First-principles data

Within DFT-r2SCAN, Al₃Ru₄Zr [#123] is found to have a volume of 14 A^3/atom.